Calculated properties

| Formula | Space group | Theory | Remark | Result |
|---|---|---|---|---|
| NbMnSc₂O₇ | Cm | AM05+U | doubtful | hole conductivity effective mass (directional harmonic mean) 2.891 m₀ |
| HfSeH₂ | R3m | BLYP | - | hole conductivity effective mass (directional harmonic mean) 0.621 m₀; arithmetic mean of the Voigt and Reuss shear moduli 60.56 GPa; VRH-averaged elastic modulus E 150.0 GPa; c11 205.6 GPa; c12 68.65 GPa |
| Cd₃LiTlO₄ | Cm | TASK | doubtful | hole conductivity effective mass (directional harmonic mean) 1.159 m₀ |
| In2AlAs2P | Cm | PBEsol | - | hole conductivity effective mass (directional harmonic mean) 0.117 m₀; arithmetic mean of the Voigt and Reuss shear moduli 32.46 GPa; VRH-averaged elastic modulus E 83.44 GPa; Poisson's ratio (Voigt–Reuss–Hill average) 0.285; empirically estimated Vickers hardness 4.901 GPa |
| Al3P2As | P63mc | TM | - | hole conductivity effective mass (directional harmonic mean) 0.382 m₀ |
| B4P2AsSb | P-4m2 | MGGAC | - | hole conductivity effective mass (directional harmonic mean) 0.264 m₀ |
| Li2TlCl3 | Immm | LDA | - | hole conductivity effective mass (directional harmonic mean) 0.852 m₀ |
| BeK₂RbCsAs₂ | R3m | LDA+SOC | - | hole conductivity effective mass (directional harmonic mean) 1.299 m₀; frequency of the highest optical mode at Γ in the computed cell 798.1 1/cm; excess enthalpy over a mechanical mixture of R3̄m Cs₂K₂BeAs₂ and R3̄m Rb₂K₂BeAs₂ 4.119 meV per atom |
| ScCsSTe | R3m | r²SCAN | - | hole conductivity effective mass (directional harmonic mean) 0.388 m₀ |
| Sc₄HgSb₄S | R3m | WC | - | hole conductivity effective mass (directional harmonic mean) 1.157 m₀ |
| silver hexafluoroantimonate | R3̄ | TASK | doubtful | hole conductivity effective mass (directional harmonic mean) 5.784 m₀ |
| Ca₂SrO₃ | Immm | PBEsol | - | hole conductivity effective mass (directional harmonic mean) 1.177 m₀; arithmetic mean of the Voigt and Reuss shear moduli 26.93 GPa; VRH-averaged elastic modulus E 73.28 GPa; Poisson's ratio (Voigt–Reuss–Hill average) 0.360; longitudinal sound velocity vl (polycrystalline) 5.662 km s⁻¹ |
| Cs2RbK3At6 | Cm | optB88-vdW | - | hole conductivity effective mass (directional harmonic mean) 0.906 m₀; excess enthalpy over a mechanical mixture of P3̄m1 CsK₂At₃ and P3̄m1 CsRb₂At₃ 1.089 meV per atom |
| CuKS | Pnma | HSE06 | doubtful | hole conductivity effective mass (directional harmonic mean) 1.124 m₀ |
| Al₂GaB₂N₅ | Imm2 | optPBE-vdW | doubtful | hole conductivity effective mass (directional harmonic mean) 0.712 m₀ |
| PtBa₂Se | P4/mmm | PBEsol | - | hole conductivity effective mass (directional harmonic mean) 0.274 m₀; arithmetic mean of the Voigt and Reuss shear moduli 20.96 GPa; VRH-averaged elastic modulus E 53.73 GPa; c11 66.69 GPa; c12 42.59 GPa |